DFT results

compound, case, method, remark, Rh 3d5/2 core-level binding energy relative to E_F (calibrated against one experimental peak) [eV], binding energy offset of the rhodium 3d5/2 photoemission peak from the substrate's own peak [eV]
adsorbate-free Rh (111) facet, "surface Rh atom (bonded to 9 Rh, and to Cl of the adsorbate; level with the adsorbate-free surface's top heavy atom; one of 4 alike) beside reacted NbCl5 (split into Cl4Nb (on Rh) and Cl (on Rh)), adsorption density 1.01 nm⁻²", RPBE ΔSCF on r²SCAN+rVV10 geometries, "its lab check passed, but had no case like this; other products may be lower", 306.90, -0.32